First-principles data

KInTe2 (space group I4/mcm), neutral Te-on-In antisite, 32-atom cell by mBEEF → net spin magnetization integrated over the cell 0.996 μ_B, largest local magnetic moment (spin contribution) 0.252 μ_B